Simulation summary

HfSnO4 in Cmmm, no. 65, neutral vacant hafnium site (Va_Hf), vs. pure elements, 24 atoms/cell by LDA => formation enthalpy 18.31 eV